DFT results

heavily silicon-doped GaAlAs2 (P-4m2) with 12.5% aluminum-site substitution (1.4×10²¹ cm⁻³), ordered alloy, periodically repeated neutral dopants, lattice constants fixed at the undoped r2SCAN values / r²SCAN (remark: the same calculation in HSE06 missed its lab check) / [m_opt(SOC) − m_opt(no SOC)]/m_opt(no SOC) for the rigid-band pristine host with the same number of electrons 0.0 %
InAlP2 in the P-4m2 structure with 6.25% substitution of In by Mg (6.8×10²⁰ cm⁻³), ordered alloy, periodically repeated neutral dopants, lattice constants fixed at the undoped r2SCAN values / r²SCAN (remark: the same calculation in HSE06 missed its lab check) / spin-orbit correction to the optical mass of the rigid-band host at equal hole concentration 3 %
anatase TiO2 (I41/amd) with Ta/(Ta+Ti) = 1.56% (4.6×10²⁰ cm⁻³), periodic charge-neutral doping, pristine r2SCAN lattice constants / r²SCAN (remark: the same calculation in HSE06 missed its lab check) / [m_opt(SOC) − m_opt(no SOC)]/m_opt(no SOC) for the rigid-band pristine host with the same number of electrons 0.0 %
SiGe (F-43m) with Cd on 6.25% of the Ge sites (1.5×10²¹ cm⁻³), ordered alloy, periodic array of neutral dopants, at the undoped r2SCAN lattice / r²SCAN (remark: the same calculation in HSE06 missed its lab check) / spin-orbit correction to the optical mass of the rigid-band host at equal hole concentration 3 %
Zn2SnO4 (P4122) doped to 3.1×10²¹ cm⁻³ with In on the Zn sublattice (12.5% of sites), neutral dopants in a periodic supercell, site with 4 O neighbours, lattice fixed at the undoped host's r2SCAN values, site symmetry 2 / r²SCAN (remark: the same calculation in HSE06 missed its lab check; another form is close in energy, and other methods may prefer it) / [m_opt(SOC) − m_opt(no SOC)]/m_opt(no SOC) for the rigid-band pristine host with the same number of electrons 0.0 %